Task: estimate the r²SCAN result for Pd3Sn2Ge (P21/c).
Answer: volume 18.4 Å³ per atom

Q: What does r²SCAN+rVV10 give for Cs2Th3Ir7Si7 (Amm2)?
A: The net magnetic moment is 0.00 μB per atom.